| Compound | Space group | Functional | Result |
|---|---|---|---|
| LiYW2O8 | P2/c | r²SCAN | Li RMS displacement per axis at 298 K 0.149 Å; Y RMS displacement per axis at 298 K 0.094 Å; W RMS displacement per axis at 298 K 0.079 Å; O RMS displacement per axis at 298 K 0.103 Å |
| NiBr₂ (nickel bromide) | R3̄m | r2SCAN+U+rVV10 | Ni RMS displacement per axis at 298 K 0.107 Å; Br RMS displacement per axis at 298 K 0.108 Å |
| BiScIn₂O₆ (bismuth scandium indium oxide) | R3 | r²SCAN | Bi RMS displacement per axis at 298 K 0.078 Å; Sc RMS displacement per axis at 298 K 0.072 Å; In RMS displacement per axis at 298 K 0.071 Å; O RMS displacement per axis at 298 K 0.086 Å |
| K₆Na₂MnW₆O₂₄·12H₂O | R3̄m | r2SCAN+U | K RMS displacement per axis at 298 K 0.143 Å; Na RMS displacement per axis at 298 K 0.142 Å; Mn RMS displacement per axis at 298 K 0.090 Å; W RMS displacement per axis at 298 K 0.102 Å; O RMS displacement per axis at 298 K 0.132 Å; H RMS displacement per axis at 298 K 0.191 Å |
| C49 TiSi₂ | Cmcm | r²SCAN | Ti RMS displacement per axis at 298 K 0.056 Å; Si RMS displacement per axis at 298 K 0.067 Å |
| Hg2Ni2OF6 | Fd-3m | r2SCAN+U | Hg RMS displacement per axis at 298 K 0.092 Å; Ni RMS displacement per axis at 298 K 0.075 Å; O RMS displacement per axis at 298 K 0.098 Å; F RMS displacement per axis at 298 K 0.104 Å |
| inverse trirutile WCr₂O₆ | - | r2SCAN+U | Cr RMS displacement per axis at 298 K 0.054 Å; W RMS displacement per axis at 298 K 0.050 Å; O RMS displacement per axis at 298 K 0.068 Å |
| Fe₂InSnO₆ (iron indium tin oxide) | P1 | r2SCAN+U | Fe RMS displacement per axis at 298 K 0.070 Å; In RMS displacement per axis at 298 K 0.066 Å; Sn RMS displacement per axis at 298 K 0.060 Å; O RMS displacement per axis at 298 K 0.075 Å |
| Cu₂SrBaSe₂F₂ | P4mm | r²SCAN | Ba RMS displacement per axis at 298 K 0.095 Å; Sr RMS displacement per axis at 298 K 0.099 Å; Cu RMS displacement per axis at 298 K 0.176 Å; Se RMS displacement per axis at 298 K 0.112 Å; F RMS displacement per axis at 298 K 0.108 Å |
| Y₄IrIn intermetallic | F4̄3m | r²SCAN | Y RMS displacement per axis at 298 K 0.098 Å; Ir RMS displacement per axis at 298 K 0.095 Å; In RMS displacement per axis at 298 K 0.097 Å |
| Mg₆GeO₈ | Fm3̄m | r²SCAN | Mg RMS displacement per axis at 298 K 0.066 Å; Ge RMS displacement per axis at 298 K 0.051 Å; O RMS displacement per axis at 298 K 0.063 Å |
| Sr₃BaSb₂O | I4mm | r2SCAN+rVV10 | Ba RMS displacement per axis at 298 K 0.110 Å; Sr RMS displacement per axis at 298 K 0.103 Å; Sb RMS displacement per axis at 298 K 0.098 Å; O RMS displacement per axis at 298 K 0.106 Å |